* a regular In-O bond near the interface of amorphous Al2O3 on amorphous In3GaZn2O8, 1.7 Å into the amorphous In3GaZn2O8 from interface 1, total charge 0, reaction: In-O + H2 → In-H + H-O: DFT-r2SCAN (remark: one path at one site in one model; may include a change elsewhere in the stack; not checked against measurements) energy change from the isolated neutral site and gaseous H2 to the initial state 0.88 eV, transition-state energy relative to the isolated neutral site and gas-phase H2 1.39 eV
* O-vacancy defect near the interface between SiO2 and Si(001), 0.0 Å into the Si from interface 1, total charge 0, reaction: Si-Si + H2 → Si-H + H-Si: r2SCAN+rVV10 (remark: one path at one site in one model; the reactants have a lower arrangement; not checked against measurements) energy change from the isolated neutral site and gaseous H2 to the initial state 0.82 eV